Simulation summary

Q: What does r2SCAN+rVV10 give for MgInGaS4 (I-4)?
A: The shear modulus G is 21 GPa and the Young modulus is 54 GPa.

Q: What does r²SCAN give for Ag2GeSeS2 (Cc)?
A: The shear modulus G is 13 GPa and the Young modulus is 35 GPa.

Task: estimate the r²SCAN result for AcN (Fm-3m).
Answer: shear modulus G 63 GPa and Young modulus 159 GPa

Task: estimate the GGA-PBEsol result for BaSr8Ca4 (I4/m).
Answer: shear modulus G 7 GPa and Young modulus 17 GPa

Task: estimate the r2SCAN+U result for AgV2O6 (P-1).
Answer: shear modulus G 46 GPa and Young modulus 120 GPa

Task: estimate the r2SCAN+rVV10 result for Hg4SeS3 (Pmn21).
Answer: shear modulus G 13 GPa and Young modulus 35 GPa

Task: estimate the r2SCAN+rVV10 result for Cu2Ga2TeSe3 (C2).
Answer: shear modulus G 31 GPa and Young modulus 80 GPa

Task: estimate the r2SCAN+rVV10 result for PbNb2O6 (C2/c).
Answer: shear modulus G 57 GPa and Young modulus 146 GPa
Measurements on PbNb2O6 (Amm2) find a Young's modulus of 62 GPa (298 K, poled ceramic).

Q: What does r2SCAN+rVV10 give for Ag2SiS3 (P21/c)?
A: The shear modulus G is 15 GPa and the Young modulus is 40 GPa.

Q: What does r²SCAN give for LiMnTiO4 (P4322)?
A: The shear modulus G is 66 GPa and the Young modulus is 169 GPa.

Task: estimate the r²SCAN result for Sn3O4 (P42/mbc).
Answer: shear modulus G 20 GPa and Young modulus 55 GPa

Q: What does r²SCAN give for Gd3AuO6 (P-1)?
A: The shear modulus G is 62 GPa and the Young modulus is 162 GPa.

Q: What does r²SCAN give for LaTmO3 (Pnma)?
A: The shear modulus G is 74 GPa and the Young modulus is 192 GPa.

Q: What does r²SCAN give for RuBe4 (I4/m)?
A: The shear modulus G is 102 GPa and the Young modulus is 252 GPa.

Q: What does r²SCAN give for Ta2Nb3Mo2 (R-3m)?
A: The shear modulus G is 49 GPa and the Young modulus is 135 GPa.

Q: What does r²SCAN give for Ho4PS3 (I4/mmm)?
A: The shear modulus G is 60 GPa and the Young modulus is 151 GPa.